Calculated properties

compound & space group & functional & remark & result & observed \\
\hline
Ge2SiO6 & P42/mnm & HSE & - & calculated minimum vertical gap between the valence and conduction bands 4.82 eV; volumetric mass density 5.68 g/cm^3; decomposition energy ΔE_d (compound minus competing phases) 74 meV per atom & - \\
CsLiAu2 & I-42d & HSE & - & calculated minimum vertical gap between the valence and conduction bands 2.07 eV; calculated fundamental gap including spin–orbit effects 1.77 eV & - \\
Ag2CdSnTe2Se2 & Fmm2 & HSEsol & - & calculated minimum vertical gap between the valence and conduction bands 0.38 eV; volumetric mass density 5.99 g/cm^3; decomposition energy ΔE_d (compound minus competing phases) 16 meV per atom & - \\
K3SmSb2 & Ibam & HSEsol & 4f levels left out & calculated minimum vertical gap between the valence and conduction bands 1.77 eV; calculated fundamental gap including spin–orbit effects 1.67 eV & - \\
AgAu2O4 & Cmmm & HSE & - & calculated minimum vertical gap between the valence and conduction bands 1.81 eV & - \\
PrCuO3 & R-3c & r2SCAN+U & 4f levels left out & calculated minimum vertical gap between the valence and conduction bands 1.14 eV & - \\
Sc3O5 & P1 & r²SCAN & - & calculated minimum vertical gap between the valence and conduction bands 0.62 eV & - \\
Cu2ReCl6 & P-3 & HSE & - & calculated minimum vertical gap between the valence and conduction bands 2.28 eV & - \\
alpha-Fe2O3 & R-3c & r2SCAN+U & - & calculated minimum vertical gap between the valence and conduction bands 2.46 eV & smallest direct gap 2.58 eV (corundum, photoelectrochemical spectral response) \\
Sr2FeAuS4 & Pmm2 & r²SCAN & - & calculated minimum vertical gap between the valence and conduction bands 1.18 eV & - \\
NiB2O4 & C2/c & r2SCAN+U & - & calculated minimum vertical gap between the valence and conduction bands 4.05 eV & - \\
Cr2Se2S & C2/c & HSE & - & calculated minimum vertical gap between the valence and conduction bands 0.69 eV & - \\